Hg4Se3S [Cm] by MVS -> directional harmonic mean hole mass ⟨1/mh*⟩⁻¹ 0.718 m_e, median energy of optical excitations 5.106 eV
C2N4O4S3 [C2/c], -2% biaxial strain in the (001) plane by LDA -> directional harmonic mean hole mass ⟨1/mh*⟩⁻¹ 6.044 m_e